Calculations on V2MoO6 in P-31m with BLYP+SOC yield a calculated bandgap of 0.0 eV.
Calculations on C7H4F2Se in P21/m with r2SCAN+D4 yield a calculated bandgap of 1.4 eV.
With HSE06, we obtain for Cs2CrClBr5 in I4mm (+1.2% biaxial strain in the (001) plane) a calculated bandgap of 0.0 eV.
Calculations on LiAgIn2Se4 in I-4 with HISS yield a calculated bandgap of 2.3 eV.
Calculations on Y2ScZn6Al6 in Fmmm with BEEF-vdW yield a calculated bandgap of 0.0 eV.
Calculations on LiSeO2F in P21/m with vdW-DF-cx yield a calculated bandgap of 2.3 eV.
Calculations on Cu4CdSn in C2/m with PBEsol yield a calculated bandgap of 0.0 eV.
Calculations on C22H24S2 in P-1 (at 3 GPa) with r2SCAN+rVV10 yield a calculated bandgap of 2.4 eV.
With r²SCAN, we obtain for Hf3Fe2Cu in P4/mmm a calculated bandgap of 0.0 eV.
Calculations on Sn3CGe2 in P-4m2 (+1.5% uniaxial strain along [001]) with HSE06 yield a calculated bandgap of 0.0 eV.
Calculations on K2CdSnCl6 in R3 (on the lattice of K2CdSnBr6) with GW (G₀W₀@r2SCAN) yield a calculated bandgap of 4.4 eV.
With AM05, we obtain for Ti2SiGe3 in C2 a calculated bandgap of 0.0 eV.
Calculations on Ga4In4P5As3 in Pmm2 with PBEsol yield a calculated bandgap of 0.4 eV.
With PBEsol+DMFT, we obtain for La2LuNiAl3Ge2 in Amm2 (+1% uniaxial strain along [010]) a calculated bandgap of 0.0 eV.
With PBEsol+DMFT, we obtain for Ti2PdNi3Al2 in P3m1 (-1% uniaxial strain along [1-100]) a calculated bandgap of 0.0 eV.
When unstrained Bi2O3 (β, tetragonal, P-421c) is measured, the band gap is 2.58 eV. Calculations on bismuth sesquioxide (Bi2O3) in P-421c (+0.5% biaxial strain in the (001) plane) with HSE06 yield a calculated bandgap of 2.6 eV.
Calculations on In2Al4PSb5 in Cm with HSE06 yield a calculated bandgap of 1.0 eV.
With LDA, we obtain for dicobalt carbide (Co2C) in Pnnm (-0.8% uniaxial strain along [001]) a calculated bandgap of 0.0 eV.
With PBEsol, we obtain for AlBNP in P3m1 a calculated bandgap of 0.0 eV.
Calculations on KNa2Au3AsP in Cm (R3m order) with HSE06 yield a calculated bandgap of 0.6 eV.
With DSH, we obtain for Tl2SeCl4Br2 in I4/mmm (+1.5% biaxial strain in the (001) plane) a calculated bandgap of 3.6 eV.
As measured, unstrained La2O3 (P-3m1) has a band gap of 6.0 eV (indirect, approximate). With PBE0@PBE, we obtain for hexagonal lanthanum sesquioxide (-1% uniaxial strain along [11-20]) a calculated bandgap of 6.4 eV.
With LAK, we obtain for MgIn2SiN4 in I-42m (+0.8% biaxial strain in the (001) plane) a calculated bandgap of 2.0 eV.
Calculations on Cd4OS3 in Pmn21 (+3% uniaxial strain along [100], other dimensions held) with PBEsol yield a calculated bandgap of 0.6 eV.
Calculations on TiW2CrN4 in P-6m2 with v2-sregTM yield a calculated bandgap of 0.0 eV.
Calculations on SiI3At in Pmn21 with mTASK yield a calculated bandgap of 3.8 eV.
With HSE06, we obtain for Rb2BaCd2S4 in C2/m (on the lattice of Cs2BaCd2S4) a calculated bandgap of 2.7 eV.
Calculations on BeZnTe2 in Pna21 with HSE06 yield a calculated bandgap of 2.7 eV.
Calculations on SrCaMgPAs in Cmc21 (+1.2% biaxial strain in the (100) plane) with GLLB-SC yield a calculated bandgap of 2.7 eV.
Calculations on Ba2ZrGeO6 in P4/mmm with HSE06 yield a calculated bandgap of 4.5 eV.
With HSE06, we obtain for Ir4Co4Si3Ge in Pm a calculated bandgap of 0.0 eV.
With r2SCAN50, we obtain for Ag2CdSnSe2Te2 in C2 a calculated bandgap of 3.0 eV.